First-principles data

| Crystal | Symmetry | Theory | Remark | E_form [eV atom⁻¹] |
|---|---|---|---|---|
| Au4LaSn4Sr | P4mm | TM | doubtful: it includes the strain energy of another functional's geometry | -0.61 |